Hf1 O8 Ti2 Zr1 (I-4m2, tetragonal), (100)-oriented surface, 3.4 Å thick layer by PBEsol → E_vac − E_VBM 7.07 eV
SnSi3 (R3m), As substituting for Sn, 14.3% As by PBEsol → calculated ε(lowest unoccupied) − ε(highest occupied) 0.000 eV, calculated widest band gap in the vicinity of the Fermi level 0.259 eV